[r2SCAN meta-GGA] Cu2SiSe3 (Cmc21), (010) surface, ending in Cu2SiSe3 over Cu2SiSe3, from the bulk band edges: E_vac − E_VBM = 5.11 eV
[r2SCAN+U] rutile nickel(II) fluoride, (100) facet, F-terminated, with Ni beneath, from the bulk band edges: E_vac − E_VBM = 8.87 eV
[r2SCAN meta-GGA] YCu7O12 (Im-3), (110) facet, terminated by half a plane of O, with 2 O and O beneath, from the bulk band edges: E_vac − E_VBM = 6.58 eV
[r2SCAN meta-GGA] orthorhombic silver aluminum oxide, (010) facet, O-terminated, with AgAl beneath, from the bulk band edges: E_vac − E_VBM = 6.56 eV